First-principles data

* Cd2MnI5Cl (space group Cm), +1.5% uniaxial strain along [100]: DSH net magnetization 0.56 Bohr magnetons per atom
* Ba2Se3 (space group Cmc21): WC ΔEf -1.60 eV atom⁻¹